First-principles data

[PBEsol] monoclinic indium antimonide (InSb) in #11: mean distance from the Sb site to its 12 nearest neighbours = 3.498 Å